Calculated properties

Crystal, Space group, System, Functional, Result, measured
Cl1 F2 H2 Hg5, C2/m, -, r²SCAN+rVV10, formation energy -0.71 eV/atom, -
As1 Sb1 Th1, I4/mmm, -, "phonons alone in r²SCAN, at 300 K", "electron λ_mfp (300 K, r2SCAN) 14.3 nm", -
Ba1 Cd3 In2, P6/mmm, "wavelength: 633, thickness: 10", DFT (PBE), CIELAB chroma 1; flat-surface solar absorptance 26 %; visible light transmittance of a film 10 nm thick 24 %; hyperbolic bandwidth 0.00 eV; reflectance contrast between polarisations at 633 nm 17 points, -
Ag1 Al1 Mg1 O3, R3m, -, r2SCAN meta-GGA, formation energy -2.33 eV/atom, -
Al5 Ni1, I4/mcm, -, r2SCAN meta-GGA, electron-phonon resistivity at 300 K 14.5 uOhm cm, -
Hg1 O2, Pbca, -, r²SCAN+D4, static εr 9.3, -
Ac1 B1 Ga2 Ru2, P4/mmm, -, r2SCAN meta-GGA, formation energy -0.63 eV/atom, -
Bi1 Na1 O2, C2/c, -, r²SCAN+rVV10, CBM effective mass 0.39 m₀, -
Ca1 P1 Pt1, P-6m2, -, r2SCAN meta-GGA, cell volume per atom 19.9 Å³/atom, -
Al1 Ge1 Y1, Cmcm, -, r2SCAN meta-GGA, magnetization M 0.00 Bohr magnetons per atom, -
Cl1 Ga1 O1, Pca2₁, -, r²SCAN+rVV10, magnetization M 0.00 Bohr magnetons per atom, -
B2 Nb1 W1, Amm2, -, PBEsol with the coupling to phonons, Sommerfeld constant γ 5.68 mJ/(mol K²), -
B2 O6 U1, C2/c, -, r²SCAN+rVV10, wavenumber of the softest optical phonon 24 cm-1; highest phonon frequency at Γ with the non-analytical term correction 1573 cm-1; combined spectral width of the hyperbolic regions 571 cm-1; frequency of the softest polar mode 137 cm-1, -
Hf1 S2, I4₁/amd, -, r2SCAN meta-GGA, high-frequency dielectric constant 8.52, "Hf1 S2 (CdI2 type, P-3m1): electronic permittivity = 5.3 (in the basal plane, 298 K, infrared reflectance)"
K1 La1 O4 Ra2, Cmmm, -, r2SCAN meta-GGA, cell volume per atom 21.3 Å³/atom, -
Bi4 Hg3 Na2 Sn1, Cm, -, r2SCAN meta-GGA, formation energy -0.08 eV/atom, -